Crystal  Theory  Absorption of a small sphere in water (400 to 700 nm) [μm²/μm³]  Absorption of a small sphere in water (700 to 1350 nm) [μm²/μm³]
C15 NbCr2  DFT-r2SCAN  8.1  2.5